Calculated properties

Calculations on a Cl atom (in Cl3Si; bonded to Si, and to Ir of the surface) of reacted Si2Cl6 (split into Cl2Si (on Ir and O), Cl3OSi (with O from the slab, on Ir) and Cl (on Ir)) on 0.25 ML O(fcc)/Ir(111)-(2×2) (adsorbed at a surface density of 0.98 × 10¹⁴ per cm²) with r2SCAN on r2SCAN+rVV10 geometries (remark: other products may be lower) yield a Bader charge of Cl (ground state) of -0.67 e, a Bader charge of Cl (with the core hole, counting its charge) of -0.05 e and an adsorbate's gain of Bader electrons with the core hole (which overstates the charge transfer) of 0.50. With harmonic transition-state theory on rev-vdW-DF2, we obtain for ScCl3(ad) → ScCl2(ad) + Cl(ad) on Al/Sc-terminated Al3Sc(111) precovered with 10.3 × 10¹⁴ Sc atoms/cm² (1.16 nm² of surface per periodic cell) (remark: this method missed its lab check on clean surfaces' barriers; may be too fast, as any rise to the separated fragments isn't counted) a log10 of the reaction probability per collision from the gas (300 °C) of 0.0. Calculations on an N atom (in C7H13HfN2; bonded to 2 H and Hf; donating an H bond to N) of the adsorbed product of the step N-Hf(C5H5)(NMe2)2* + NH3 → N-Hf(C5H5)(NH2)(NMe2)* + HNMe2 (earlier: HfCp(NMe2)3 binds at N-H and loses NMe2 as HNMe2) on β-Si3N4(0001) with 6.0 NH2 and 6.0 NH per nm² (coverage 0.67 per nm²) with PBEsol ΔSCF on r2SCAN+rVV10 geometries (remark: not checked against measurements; the product may have lower forms) yield a core-level N 1s binding-energy shift (relative to N bonded to 3 H in gaseous NH3) of -4.08 eV. With PBE0-D3(BJ)/SMD//B3LYP-D4, we obtain for the aqueous oxidation of the Si-Sn bond of SiH3-SnH3 (a cluster model of SiGeSn) by HO2⁻ (3 further explicit waters, etchant at 1 mol/L, multistep oxidation) (remark: this method missed its lab check) a Gibbs energy of the reactant complex relative to the separated reactants (25 °C) of 16.2 kJ/mol, a Gibbs energy of the first transition state relative to the separated reactants (Si-O forms, 25 °C) of 32.9 kJ/mol, a Gibbs energy of the intermediate relative to the separated reactants (adduct, 25 °C) of 21.5 kJ/mol, a Gibbs energy of the second transition state relative to the separated reactants (Sn-O forms, Si-Sn breaks, O-O breaks and H transfer, 25 °C) of 36.4 kJ/mol and a Gibbs energy of the product complex relative to the separated reactants (25 °C) of -391.4 kJ/mol. With rev-vdW-DF2, we obtain for the transition state for diffusion of H into the ferromagnetic Ni(111) surface (2.1 × 10¹⁴ H atoms/cm², between the preferred adsorption site and the preferred site up to 2.15 Å below the surface) a height of H above the clean surface's top atoms of -0.22 Å, a distance from H to the nearest Ni of 1.56 Å, a Bader charge of H of -0.22 e and a change in the slab's magnetic moment of -0.6 μB. With LAK, we obtain for C11b moly disilicide (remark: not checked against measurements) a Fermi surface area summed over both spins of 4.62 Å⁻², a mean Fermi velocity of 6.40 ×10⁵ m/s and a density of states at the Fermi level of 0.0609 states/(eV atom). With PBEsol on r2SCAN geometries, we obtain for Sn substituting for Mo at the unstable stacking fault for 1/2[11-1] slip on (112) in molybdenum (Mo) [Im-3m, #229] (remark: not checked against measurements) a segregation energy (on the site nearest the fault plane, negative if bound) of -0.791 eV. Calculations on wurtzite Al0.67Sc0.33N with 16.7% Gd on the cation sublattice (zero stress, single Al24Sc16Gd8N48 SQS, monodomain state) with HSE06 (remark: not checked against measurements) yield a piezoelectric constant e33 of 2.69 C/m², a piezoelectric constant e31 of -0.76 C/m², a piezoelectric constant e15 of -0.25 C/m² and a piezoelectric constant e31,f of a clamped film of -2.69 C/m².